Calculated properties

glassy InGaZnO<sub>4</sub>, O atom (bonded to 2 In and 1 Zn; 3.59 Å from the defect) at an O vacancy holding one H (charge +1; as H on metal; the missing O was bonded to 1 In, 1 Ga and 1 Zn; nearest metals In at 1.9 Å, Ga at 2.3 Å, Zn at 2.4 Å, In at 2.8 Å and In at 3.4 Å) by r2SCAN (remark: such values missed their lab check; a learned potential made the glass) -> quadrupole coupling C_Q of ¹⁷O 4.92 MHz, field-gradient asymmetry η 0.12